Computed values

According to r2SCAN+rVV10, the (11-20) surface of Ni3Cu3Al2 [R-3m] (6.1 Å film) has a work function φ of 4.92 eV.